Calculated properties

r2SCAN predicts that tetragonal LiZnGa3As4 (#111) has a magnetization M of 0.0 Bohr magnetons per atom.

r2SCAN+rVV10 gives tetragonal Cu2HgSnS4 (#121) a magnetization M of 0.0 Bohr magnetons per atom.

r2SCAN predicts that tetragonal NbSiAs (#129) has a magnetization M of 0.0 Bohr magnetons per atom.

r2SCAN gives tetragonal Pd9Zn8Si2 (#123) a magnetization M of 0.0 Bohr magnetons per atom.

r2SCAN gives hexagonal Sc4C2SbH2 (#194) a magnetization M of 0.0 Bohr magnetons per atom.

r2SCAN+rVV10 gives orthorhombic Hg3InAs3Se9 (#23) a magnetization M of 0.0 Bohr magnetons per atom.

r2SCAN gives tetragonal DySbTe (#129) (remark: 4f moments left out) a magnetization M of 0.0 Bohr magnetons per atom.

HSE06 predicts that rhombohedral HgCdHf2O6 (#146) has a magnetization M of 0.0 Bohr magnetons per atom.